DFT results

P on the Si site near the interface of SiO₂ on Si₃N₄, interface 2, depth 0.9 Å into a-SiO₂, CN(N) = 1, CN(O) = 3 | HSE06 (remark: one site in one model; a metastable level; this method missed its lab check) | thermodynamic charge-state transition energy (+1/0) measured from the valence band top of amorphous Si₃N₄: 2.63 eV | trap level (+1/0) below EC of a-Si₃N₄: 1.82 eV | thermodynamic charge-state transition energy (+1/0) measured from the valence band top of amorphous SiO₂: 4.96 eV | trap level (+1/0) below EC of a-SiO₂: 2.51 eV | thermodynamic charge-state transition energy (0/-1) measured from the valence band top of amorphous Si₃N₄: 2.26 eV | trap level (0/-1) below EC of a-Si₃N₄: 2.18 eV
an N vacancy near the interface of amorphous Al2O3 on amorphous Si3N4, 5.2 Å into the amorphous Si3N4 from interface 2, at a site bonded to 3 Si | TASK (remark: one site in one model; a metastable level in HSE06; the same calculation in HSE06 missed its lab check) | thermodynamic charge-state transition energy (+1/0) measured from the valence band top of amorphous Si₃N₄: 2.28 eV | thermodynamic charge-state transition energy (0/-1) measured from the valence band top of amorphous Si₃N₄: 1.58 eV | thermodynamic charge-state transition energy (-1/-2) measured from the valence band top of amorphous Si₃N₄: 2.86 eV